DFT results

Compound, Symmetry, Case, Method, Remark, Result, experimental value
Zn2Co2Ru2SiGe, P-4m2, [100]–[001] shear strain: +6.75%, revPBE, -, theoretical band gap 0.0 eV, -
Nb7HfC2N6, Pmm2, under an applied pressure of 10 GPa, PBE, -, theoretical band gap 0.0 eV, -
ordered GaAs0.6Sb0.4, Cm, -1.5% biaxial strain parallel to (001), PET-OMAD-S (machine-learned potential), -, volume 24 Å³ per atom, -
In4Te2SeS, P3m1, -, PBE+D3(BJ), -, volume 32 Å³ per atom, -
VRb3F7, P4/mbm, -, PBE+U, -, lattice constant a 8.332 Å; lattice constant c 5.964 Å, -
Ru2PtNi, P4/mmm, -, RPBE, -, lowest optical phonon at the zone centre (negative if imaginary) 85.40 cm⁻¹, -
PdTa2S6, -, "two-dimensional crystal, isotropic in-plane strain of +1.6%", PBE, -, "density of states within about 0.2 eV of the Fermi level 0.143 states/eV per atom; energy relative to the unstrained cell 5.821 meV/atom; mean in-plane stress, positive in tension 1.782 N/m", -
Sn2Ag3In2, C2/m, [100]–[010] shear strain: +1.5%, PBE, -, density of states within about 0.2 eV of the Fermi level 0.343 states/eV per atom; energy relative to the unstrained cell 0.005 meV/atom; shear stress 0.098 GPa, -
VS2, -, "two-dimensional crystal, using the WS2 cell parameters", PBE, -, largest spin moment on one atom 0.903 μB, -
GaAlNP, Pmm2, +1.5% uniaxial strain along [100], PBEsol, -, lattice constant a 3.541 Å; lattice constant b 3.530 Å; lattice constant c 4.851 Å; density 3.881 g/cm³; mean distance to the nearest neighbour 2.071 Å; shortest distance from Al to its first shell of neighbours 1.972 Å, -
HgMn2SeTe2, P3m1, -, SevenNet-l3i5 (machine-learned potential), not the ground state, bulk modulus 41 GPa, -
Al2O3, R-3, "+2% uniaxial strain along [0001], other dimensions held", r2SCAN, -, mean electronic relative permittivity 2.972; long-wavelength refractive index (mean over directions) 1.724; birefringence (extraordinary less ordinary index) -0.032, "unstrained Al2O3 (corundum, R-3c): size of the birefringence = 0.008 (ruby and sapphire varieties); unstrained Al2O3 (phase not stated): electronic permittivity = 3.1, refractive index = 1.76 (mean index)"